Computed values

VNb4N5 (space group P-6m2), C-for-N substitution (site 2 of 3), site fraction 1/20
functional: r²SCAN
unit-cell parameter a: 2.923 Å
unit cell dimension c: 14.13 Å
doped-site bond distance d_avg, averaged over the 6 nearest neighbours: 2.216 Å
change in cell volume per atom: 0.238 %

Al4PtCo2Ru (space group R-3m)
functional: mBEEF
DOS near EF (about ±0.4 eV): 0.439 states/eV per atom

ZnCu2PdY4(11-20) surface (space group R-3m), 7.3 Å thin film
functional: HSE
WF: 3.26 eV

SnGa2Y5 (space group Fmmm), neutral Sn vacancy, pure-element reservoirs, 32-atom supercell
functional: r²SCAN
E_form: 4.03 eV